Simulation summary

## theta-Al2O3 in C2/m, oxygen–aluminum divacancy, charge +1, spin 1, on the Al site with 4 O at a mean 1.77 Å and the O site with 3 Al at a mean 1.83 Å, about C1 symmetry, nucleus: Al with 4 O at 1.76 to 1.79 Å, 6.04 Å from the atom with the most spin
HSE06 results
quadrupole coupling eQVzz/h of ²⁷Al: -6.64 MHz
field-gradient asymmetry η: 0.53
net spin on the atom (in its Voronoi cell): -0.003 electrons
net s spin on the atom (in its PAW sphere): -0.002 electrons
net p spin on the atom (in its PAW sphere): -0.003 electrons
net d spin on the atom (in its PAW sphere): 0.001 electrons

## w-AlN, substitutional C on the Al site, charge 0, spin 1/2, about Cs symmetry, nucleus: Al with 4 N at 1.87 to 2.03 Å, 3.15 Å from the atom with the most spin
DD-PBE0 on HSE06 geometries results
quadrupole coupling eQVzz/h of ²⁷Al: -7.97 MHz
net spin on the atom (in its Voronoi cell): 0.029 electrons

## rutile SnO2 in P42/mnm, Al on Sn's site, charge 0, spin 1/2, about C2v symmetry, nucleus: Al with 6 O at 1.85 to 2.12 Å, part of the defect, 2.12 Å from the atom with the most spin
DD-PBE0 on HSE06 geometries results
quadrupole coupling eQVzz/h of ²⁷Al: -3.32 MHz
net spin on the atom (in its Voronoi cell): -0.007 electrons